Simulation summary

rVV10 predicts that AgC2N3 [Cmcm] (remark: doubtful: it relaxed to a cell whose proportions differ from the given one's by over 8%) has a heat of formation of 0.32 eV atom⁻¹. PBEsol+DMFT gives the nickel cobalt oxide NiCoO2 [R-3m, #166] (+1.2% biaxial strain in the (0001) plane) a largest long-lived d-shell local moment in the paramagnetic state of 0.739 μ_B, an instantaneous d-shell moment (maximum over sites) of 1.136 μ_B and a m*/m_band of 4.385.